We ran HISS + transition-state theory with a kT/h prefactor on a regular Si-O bond near the interface of SiO<sub>2</sub> on Si<sub>0.75</sub>Ge<sub>0.25</sub>(001) strained to Si (0.8 Å into the amorphous SiO2 from interface 1, total charge 0, reaction: Si-O + HF → Si-F + H-O) (remark: one path at one site in one model; not checked against measurements) and found that its log10 of the zero-point-corrected forward rate per second (at 125 °C) is -8.8, its log10 of the zero-point-corrected forward rate per second (at 400 °C) is 0.3, its log10 of the zero-point-corrected reverse rate per second (at 125 °C) is 8.9 and its log10 of the zero-point-corrected reverse rate per second (at 400 °C) is 10.8. We ran RPBE + transition-state theory with a kT/h prefactor on a Si dangling bond (backed by two Si and one Ge, a centre of the Pb family) near the interface of SiO<sub>2</sub> on Si<sub>0.5</sub>Ge<sub>0.5</sub>(001) pseudomorphic to Si (0.9 Å into the Si0.5Ge0.5 from interface 1, total charge 0, reaction: Si-F + H2O → Si-OH + HF) (remark: one path at one site in one model; the reactants have a lower arrangement; not checked against measurements) and found that its log10 of the zero-point-corrected forward rate per second (at 125 °C) is 4.5 and its log10 of the zero-point-corrected forward rate per second (at 400 °C) is 8.2.